crystal, space group, case, theory, average electron effective mass [mₑ], observed
ZnTe, P3m1, -, DFT (PBE), 0.08, ZnTe (F-43m): electron mass 0.124 m_e (conduction band edge)
AsAlO3, R3m, at 3 GPa, PW91, 0.72, -
CuPt-ordered InGaP2, R3m, "+1.5% uniaxial strain along [0001], other dimensions held", GLLB-SC, 0.10, "InGaP2 (partially ordered, R3m): electron mass 0.08 m_e (film, from linear shift of interface free-electron to acceptor line in GaAs/InGaP2 heterostructure, magneto-photoluminescence)"
Ba3ZrTi2O9, Pmm2, -2.4% [010] uniaxial strain, r2SCAN meta-GGA, 0.88, -
Sc2Al3BN6, P3m1, -, DFT (PBEsol), 0.68, -
ordered InTe0.5Se0.5, -, free-standing 2D crystal, DFT-LDA, 0.16, -
InBiCr2O6, R3, -, rVV10+U, 1.98, -
ordered Hf0.25Zr0.75O2, Amm2, +0.5% [100] uniaxial strain, DFT (PBE), 0.83, -